Compound & Space group & System & Theory & Result \\
\hline
cubic ordered Mg$_{0.25}$Zn$_{0.75}$Se & P$\bar{4}$3m, No. 215 & same cell size and shape as MgZn$_3$Po$_4$ & HSE06 hybrid DFT & mean NN distance 2.775 Å; average Se-site bond length (4 nearest neighbors) 2.785 Å \\
orthorhombic NaAu$_3$ZrSe$_2$S$_2$ & Cmm2, No. 35 & same cell size and shape as NaAg$_3$ZrSe$_2$S$_2$ & r2SCAN meta-GGA & mean NN distance 2.553 Å; average Au-site bond length (4 nearest neighbors) 2.634 Å \\
trigonal ordered Na$_{0.5}$Li$_{0.5}$VS$_2$ & P$\bar{3}$m1, No. 164 & same cell size and shape as NaLiTa$_2$S$_4$ & HSE06 hybrid DFT & mean NN distance 2.495 Å; average V-site bond length (6 nearest neighbors) 2.409 Å \\
TiTlBr6 & R-3 & on the lattice of TiInBr6 & r2SCAN meta-GGA & mean NN distance 2.555 Å; average Tl-site bond length (6 nearest neighbors) 2.942 Å \\